- Ge5Si9 (C2), +0.8% biaxial strain in the (001) plane: HSE06@PBE calculated energy gap 1.01 eV
- ZnSnO3 (Cm): SevenNet-l3i5 (machine-learned potential) Voigt–Reuss–Hill shear modulus 26.66 GPa, Hill-averaged Young's modulus 72.94 GPa, Hill-averaged Poisson ratio 0.368, polycrystalline longitudinal elastic wave velocity vl 4.679 km/s, vt (polycrystal) 2.138 km/s, Debye temperature from elastic constants 303.4 K
- Pt2Mo-type VNi2, -3% uniaxial strain along [010], other dimensions held: MS2 electronic density of states near the Fermi level (within about 0.2 eV) 0.795 states/eV per atom, mean carrier speed at the Fermi energy 3.587 10⁵ m/s
- Zr3Mo3GaSn (R3), at 6 GPa: SevenNet-l3i5 (machine-learned potential) average volume per atom 17.8 Å3/atom